Computed values

Be2Zn2S3Se in Pm by AM05 -> direction-averaged hole mass mh (harmonic mean) 0.492 mₑ
BaTl2Se4 in Cccm by TM -> direction-averaged hole mass mh (harmonic mean) 0.942 mₑ